CF2 adsorbed on Ru(0001), with a full layer of H in fcc hollows, coverage 0.99 per nm², intact; vdW-DF2 (remark: at best metastable, as a reacted form is lower in r2SCAN+rVV10; a bond of the surface opens); min. d(C–Ru), adsorbate C to surface Ru 2.10 Å